Computed values

Nb3HfSi2Ge2 (Pm)
functional: r2SCAN
mean distance from the Nb site to its 7 nearest neighbours: 2.702 Å